DFT results

* aluminum nitride AlN, defect pair of O replacing N and O replacing N, charge -1, spin 1/2, about C1 symmetry, nucleus: Al with 1 O at 1.91 Å and 3 N at 1.93 to 1.98 Å, with the most spin: hybrid DFT (HSE06) (remark: this charge is never the stable one; the isotropic part lacks core polarization) isotropic ²⁷Al hyperfine coupling a 208 MHz, axial ²⁷Al hyperfine coupling b (A∥ = a + 2b) 15.2 MHz
* SiCl₃F on the Si/Ti-terminated C54 TiSi₂(131) surface (a < b < c setting): rev-vdW-DF2 shortest bond from adsorbate Cl to surface Ti 2.71 Å, F-Si bond length within the adsorbate 1.59 Å, longest Si-Cl bond length within the adsorbate 2.07 Å
* bare ruthenium (0001) substrate, band of the C-H stretch of CH bonded to two C, Pt and Ru (4 modes per cell) at the reacting site after the step Pt(MeCp)Me3 → C9H15Pt* + H* (Pt(MeCp)Me3 dissociates at a C-H bond of the ring's methyl), slab model with a cell area of 1.0 nm²: r²SCAN+rVV10 (remark: such values missed their lab check in r2SCAN+rVV10; the product may have lower forms) harmonic wavenumber (intensity-weighted mean) 3172 cm-1, anharmonic wavenumber (Morse estimate) 3042 cm-1, harmonic wavenumber with D in place of H 2346 cm-1
* amorphous indium gallium oxide with an atomic In:Ga ratio of 2:1, In atom (bonded to 5 O at 2.08 to 2.40 Å), quenched structure 6, no defects: HSE06 on r²SCAN geometries (remark: such values missed their lab check, which had only other elements; a learned potential made the glass) quadrupole coupling C_Q of ¹¹⁵In -108 MHz
* clean (110) facet of RuAl, ordered monolayer of the carboxylic acid C7H6O2 (R-COOH → RCOO* + ½ H2, R = phenyl), surface density 3.99 molecules per nm², 2 in each cell: r²SCAN+rVV10 on rev-vdW-DF2 geometries (remark: not checked against measurements; r2SCAN+rVV10's magnetism here may be an artefact) reaction energy per molecule (from the uncoated surface and the gas, negative if favourable) -1.76 eV, work function of the uncoated surface 4.81 eV
* alpha-Al2O3 (space group R-3c), Au on Al's site, charge 0, spin 1, about C3 symmetry, nucleus: Al with 6 O at 1.86 to 2.00 Å, 2.74 Å from the atom with the most spin: PBEsol on HSE06 geometries (remark: the isotropic part lacks core polarization) isotropic ²⁷Al hyperfine coupling a -4.50 MHz, axial ²⁷Al hyperfine coupling b (A∥ = a + 2b) 0.47 MHz
* bare NiO(100), etch step SF4(g) → F (on 1 Ni) + SF3 (on 2 Ni and 1 O), with the surface's Ni-O parted (SF4 breaking its S-F bond), 1.38 nm² cell: RPBE//r²SCAN+rVV10 (remark: not checked against measurements; no Hubbard U) reaction energy (from the separated reactants to the product) 0.24 eV
* amorphous In₂O₃ (a-In₂O₃), O atom (bonded to 3 In at 2.07 to 2.23 Å) (the higher in coupling of 2 such), quenched structure 6, no defects: DFT (r2SCAN) (remark: such values missed their lab check; a learned potential made the glass) quadrupole coupling C_Q of ¹⁷O 5.78 MHz, field-gradient asymmetry η 0.08